r2SCAN meta-GGA predicts that Mg2 O6 Sc1 W1 (#12) has a D_calc of 5.620 g/cc, a mean nearest-neighbor separation of 1.981 angstrom, a lattice parameter a of 9.234 angstrom, a b-axis length of 5.586 angstrom, a length of lattice vector c of 5.146 angstrom and a cell angle beta (conventional cell) of 123.8 °.
r2SCAN meta-GGA predicts that B1 In1 P2 (#26) has a D_calc of 4.393 g/cc, a mean nearest-neighbor separation of 2.136 angstrom, a lattice parameter a of 3.562 angstrom, a b-axis length of 6.564 angstrom, a length of lattice vector c of 6.066 angstrom and a mean bond length between the In site and its 4 nearest neighbours of 2.512 angstrom.
DFT (PBEsol) gives SrSiF6 (Fm-3m) a D_calc of 2.774 g/cc, a mean nearest-neighbor separation of 1.789 angstrom, a lattice parameter a of 8.193 angstrom and a mean bond length between the Sr site and its 6 nearest neighbours of 2.393 angstrom.
r2SCAN meta-GGA gives MgZrIrIn (F-43m) (+3% uniaxial strain along [110]) a D_calc of 9.662 g/cc, a mean nearest-neighbor separation of 2.841 angstrom, a minimum distance from Ir to its nearest neighbors of 2.835 angstrom, a d_max from Ir to its first coordination shell of 2.903 angstrom and a ⟨ε⊥⟩ of -0.868 %.
DFT (PBEsol) predicts that CaPt3Ga4 (P4/mmm) has a D_calc of 10.30 g/cc, a mean nearest-neighbor separation of 2.608 angstrom, a lattice parameter a of 4.133 angstrom, a length of lattice vector c of 8.537 angstrom and a mean bond length between the Ca site and its 16 nearest neighbours of 3.326 angstrom.
r2SCAN meta-GGA predicts that Ca2PdInN (P4/mmm) has a D_calc of 5.277 g/cc, a mean nearest-neighbor separation of 2.453 angstrom, a lattice parameter a of 4.873 angstrom, a length of lattice vector c of 4.180 angstrom and a mean bond length between the Pd site and its 2 nearest neighbours of 2.090 angstrom.
r2SCAN meta-GGA gives As1 Ga3 N2 (#36) a D_calc of 6.010 g/cc, a mean nearest-neighbor separation of 2.050 angstrom, a lattice parameter a of 10.37 angstrom, a b-axis length of 5.937 angstrom, a length of lattice vector c of 5.601 angstrom and an average distance d_avg from N to the 4 nearest atoms of 1.987 angstrom.
r2SCAN meta-GGA predicts that Ti3C2N (P-3m1) has a D_calc of 5.072 g/cc, a mean nearest-neighbor separation of 2.133 angstrom, a lattice parameter a of 3.036 angstrom, a length of lattice vector c of 7.450 angstrom and a mean bond length between the Ti site and its 6 nearest neighbours of 2.148 angstrom.
r2SCAN meta-GGA predicts that Cu1 Mg3 Zn2 (#65) has a D_calc of 4.471 g/cc, a mean nearest-neighbor separation of 2.750 angstrom, a lattice parameter a of 4.510 angstrom, a b-axis length of 13.49 angstrom, a length of lattice vector c of 3.262 angstrom and a mean bond length between the Zn site and its 14 nearest neighbours of 2.971 angstrom.
r2SCAN meta-GGA predicts that WCo2Cu (I4/mmm) has a D_calc of 13.01 g/cc, a mean nearest-neighbor separation of 2.512 angstrom, a lattice parameter a of 3.709 angstrom, a length of lattice vector c of 6.778 angstrom and a mean bond length between the Co site and its 12 nearest neighbours of 2.549 angstrom.
DFT (PBEsol) predicts that Pt1 Zn1 Zr1 (#189) has a D_calc of 11.47 g/cc, a mean nearest-neighbor separation of 2.669 angstrom, a lattice parameter a of 7.175 angstrom, a length of lattice vector c of 3.425 angstrom and a mean bond length between the Zn site and its 4 nearest neighbours of 2.617 angstrom.
r2SCAN meta-GGA gives Ba1 Li3 P3 Sr2 (#155) a D_calc of 3.344 g/cc, a mean nearest-neighbor separation of 2.752 angstrom, a lattice parameter a of 7.505 angstrom, a length of lattice vector c of 13.02 angstrom, an average distance d_avg from Sr to the 12 nearest atoms of 3.309 angstrom and an average distance d_avg from Ba to the 12 nearest atoms of 3.317 angstrom.
r2SCAN meta-GGA gives Nb3 Pt2 Ti3 (#25) a D_calc of 10.18 g/cc, a mean nearest-neighbor separation of 2.614 angstrom, a lattice parameter a of 5.106 angstrom, a b-axis length of 5.110 angstrom, a length of lattice vector c of 5.082 angstrom and a mean bond length between the Ti site and its 14 nearest neighbours of 2.961 angstrom.
r2SCAN meta-GGA gives Bi1 I3 Zn3 (#6) a D_calc of 5.229 g/cc, a mean nearest-neighbor separation of 2.668 angstrom, a lattice parameter a of 7.301 angstrom, a b-axis length of 4.482 angstrom, a length of lattice vector c of 7.627 angstrom and a cell angle beta (conventional cell) of 90.75 °.
r2SCAN meta-GGA gives Hf1 O6 Zr2 (#8) a D_calc of 6.186 g/cc, a mean nearest-neighbor separation of 2.091 angstrom, a lattice parameter a of 15.12 angstrom, a b-axis length of 3.254 angstrom, a length of lattice vector c of 4.986 angstrom and a cell angle beta (conventional cell) of 90.04 °.
r2SCAN meta-GGA predicts that Al2 Ba3 O9 W1 (#164) has a D_calc of 7.088 g/cc, a mean nearest-neighbor separation of 2.086 angstrom, a lattice parameter a of 5.589 angstrom, a length of lattice vector c of 6.875 angstrom and a mean bond length between the Al site and its 6 nearest neighbours of 2.004 angstrom.